Compound & System & Theory & Result \\
\hline
otherwise H-terminated Si(001)-(2×1) with nonrebonded SB steps & reaction GeH3* + H* → GeH2* + H2(g) (elimination from an adsorbed fragment; the group's H leaves with the other site's H) at two neighbouring atoms of a step's edge (Si-GeH3 and Si-H), 4.73 nm² cell & r2SCAN+rVV10 & change in activation barrier due to zero-point energy -0.13 eV \\
hydroxylated (101) surface of α-cristobalite SiO₂, 4.9 OH nm⁻², all single silanols & reaction O-H* + PO(OMe)3 → O-PO(OMe)2* + MeOH (first ligand exchange), 1.63 nm² cell & r2SCAN+rVV10 & ZPE(TS) − ZPE(adsorbed state) -0.04 eV; zero-point vibrational contribution to the energy of the activated complex, relative to the separated reactants 0.02 eV; ZPE(adsorbed state before reaction) − ZPE(separated reactants) 0.06 eV; ΔZPE of reaction (separated reactants → separated products) 0.01 eV \\